Simulation summary

When rhombohedral Zn3Hg2S4Se in #160 is calculated with HSE06, the calculated band gap is 0.66 eV.

When Ba2SrLa3Ca6 in I4mm (+3% biaxial strain in the (110) plane, other dimensions held) is calculated with HISS, the calculated band gap is 0.00 eV.

We ran HSE06+D3(BJ) on BSe in R-3m and found that its calculated band gap is 2.46 eV.

When orthorhombic Cd3MgSeTe3 in #25 is calculated with HSE06, the calculated band gap is 1.74 eV.

When tetragonal WNbTa2Ge2Si6 in #107 is calculated with r2SCAN, the calculated band gap is 0.00 eV.

When orthorhombic Mo2Hf2C3N in #47 is calculated with LDA, the calculated band gap is 0.00 eV.

We ran DD-r²SCANH on tetragonal GaNaFr2Cl5F in #107 (sheared by +5.4% between the [110] and [001] axes) and found that its calculated band gap is 6.35 eV.

When monoclinic Pb3Sn3S2Se4 in #5 (biaxially strained by -1% in the (010) plane) is calculated with HSE06, the calculated band gap is 0.25 eV.

When trigonal GaZn2 in #164 is calculated with HSE06, the calculated band gap is 0.00 eV.

We ran HSE06 on cubic SnIrHfLi in #216 and found that its calculated band gap is 2.34 eV.

We ran HSE06 on Sr2MgZn in P4/mmm and found that its calculated band gap is 0.00 eV.

When MgCdZnS3 in P1 is calculated with r2SCAN, the calculated band gap is 2.63 eV.